- C11H10Cl4N2Pd in P-1, no. 2: r²SCAN+rVV10 formation energy -0.16 eV/atom
- FeK2O6Te in R-3m, no. 166: r²SCAN+U formation energy -1.48 eV/atom
- CsSb2Se4 in P-1: r²SCAN+rVV10 formation energy -0.61 eV/atom
- CoGeV6 in Pm-3, no. 200: r2SCAN formation energy -0.23 eV/atom
- Sr2Pd3Al4Ge in P-4m2: r2SCAN formation energy -0.67 eV/atom
- Cu10S13Sb4Zn2 in I-42m, no. 121: r2SCAN formation energy -0.35 eV/atom
- beta-CoCsO2: r²SCAN+U formation energy -1.41 eV/atom
- H2Mg3O10S2 in P4_32_12, no. 96: r2SCAN formation energy -2.08 eV/atom